Computed values

r2SCAN+rVV10//rev-vdW-DF2 predicts that the reaction MoO2(acac)2* → MoO2(acac)* + acac* on Mo(110) precovered with 5.7 CH3 per nm² (1.75 nm² cell, acac: acetylacetonate) (remark: the same calculation in rev-vdW-DF2 missed its lab check on clean surfaces' barriers; only an estimate, as no saddle converged) has a forward activation barrier from the adsorbed reactant of 1.65 eV, an E$_{TS}$ relative to the gas-phase reactant of -2.69 eV and a transition-state destabilisation relative to the clean surface, both energies referenced to the gas (positive = less stable) of 3.89 eV.
RPBE//rev-vdW-DF2 predicts that CH$_{3}$CH$_{2}$CH$_{3}$(a) → CH$_{3}$CH$_{2}$CH$_{2}$(a) + H(a) on the Al-terminated (100) face of NiAl (remark: the reactant is unbound in this method, so this means little) has a forward activation barrier from the adsorbed reactant of 1.14 eV.
r2SCAN+rVV10//rev-vdW-DF2 predicts that the reaction AlH3(N(CH3)3)* → AlH2(N(CH3)3)* + H* on Al-terminated RuAl(100) precovered with 7.4 CO per nm² (1.07 nm² of surface per periodic cell) (remark: the same calculation in rev-vdW-DF2 missed its lab check on clean surfaces' barriers) has a forward activation barrier from the adsorbed reactant of 1.15 eV, an E$_{TS}$ relative to the gas-phase reactant of -1.57 eV and a transition-state destabilisation relative to the clean surface, both energies referenced to the gas (positive = less stable) of -0.25 eV.
optB88-vdW//rev-vdW-DF2 predicts that the reaction SiHCl3* → SiHCl2* + Cl* on Si-terminated TaSi2(10-12) precovered with 7.9 Br per nm² (1.53 nm² cell) (remark: the same calculation in rev-vdW-DF2 missed its lab check on clean surfaces' barriers; the surface itself rearranges; the layer has a lower arrangement that the search missed; the layer rearranges into a higher form than its reference, and a lower one may exist; may include a further rebuilding of the surface; only an estimate, as no saddle converged) has a forward activation barrier from the adsorbed reactant of 2.48 eV.
r2SCAN+rVV10//rev-vdW-DF2 gives the reaction Hf(HCl)(NH2)CpCl* → Hf(NH2)CpCl* + HCl* on Hf/N-terminated HfN(100) (remark: the same calculation in rev-vdW-DF2 missed its lab check; a reactant or product has no intact minimum) a forward activation barrier from the adsorbed reactant of 0.13 eV.
r2SCAN+rVV10//rev-vdW-DF2 predicts that CH$_{3}$OH* dissociation to CH$_{3}$O* and H* on Rh(211) with 1.7 preadsorbed methylcyclopentadienyl groups per nm² (1.78 nm² of surface per periodic cell) (remark: the same calculation in rev-vdW-DF2 missed its lab check on clean surfaces' barriers; the layer has a lower arrangement that the search missed; the slab's lower magnetic state isn't used) has a forward activation barrier from the adsorbed reactant of 0.59 eV and an activation energy of the reverse reaction from the separately adsorbed products of 1.17 eV.
r2SCAN+rVV10//rev-vdW-DF2 predicts that the reaction Al(N(CH3)2)2F* → Al(N(CH3)2)2* + F* on Al-terminated D023-ZrAl3(110) (remark: the same calculation in rev-vdW-DF2 missed its lab check) has a forward activation barrier from the adsorbed reactant of 0.67 eV and an E$_{TS}$ relative to the gas-phase reactant of -2.67 eV.
optB88-vdW//rev-vdW-DF2 gives the dissociation of SiH$_{3}$N(C(CH$_{3}$)(NCH(CH$_{3}$)$_{2}$))(CH(CH$_{3}$)$_{2}$)* into SiH$_{2}$N(C(CH$_{3}$)(NCH(CH$_{3}$)$_{2}$))(CH(CH$_{3}$)$_{2}$)* and H* on Co/Si-terminated CoSi$_{2}$(110) (remark: the same calculation in rev-vdW-DF2 missed its lab check; a lower, chelated state may have been missed; it probably has a faster way to split) a forward activation barrier from the adsorbed reactant of 0.57 eV.
optB88-vdW//rev-vdW-DF2 gives the reaction Al(CH3CH(CH2)CH3)(iPr-amd)* → Al(CH3CH(CH2)CH3)* + iPr-amd* on Al/Cu-terminated θ-CuAl2(101) (iPr-amd: N,N'-diisopropylacetamidinate) (remark: the same calculation in rev-vdW-DF2 missed its lab check; the barrier may be too low, as DFT didn't follow the whole path) a forward activation barrier from the adsorbed reactant of 1.13 eV.
rev-vdW-DF2 gives the reaction Ru(CH3)Cp(CO)2* → Ru(cyclo[CCHCHCHCH])(CH3)(CO)2* + H* on Ru(0001) precovered with 6.3 CH3 per nm² (1.59 nm² of surface per periodic cell) (remark: this method missed its lab check on clean surfaces' barriers; the layer rearranges into a higher form than its reference, and a lower one may exist; the search may have missed a lower arrangement of the layer) a forward activation barrier from the adsorbed reactant of 0.48 eV and a transition-state destabilisation relative to the clean surface, both energies referenced to the gas (positive = less stable) of 1.89 eV.
optB88-vdW//rev-vdW-DF2 gives the SiH$_{3}$Cl* → SiH$_{3}$* + Cl* step on a CoSi(100) slab with Co/Si termination and 0.6 iPr-dad per nm² already adsorbed (1.56 nm² cell, iPr-dad: 1,4-diisopropyl-1,4-diazabutadiene) (remark: the same calculation in rev-vdW-DF2 missed its lab check on clean surfaces' barriers; it may split as it lands) a forward activation barrier from the adsorbed reactant of 0.44 eV.
rev-vdW-DF2 gives SiClI$_{2}$* → SiClI* + I* on Si/Ti-terminated Ti$_{5}$Si$_{3}$(0001) (remark: this method missed its lab check; the program warned about an electronic state) a forward activation barrier from the adsorbed reactant of 0.60 eV.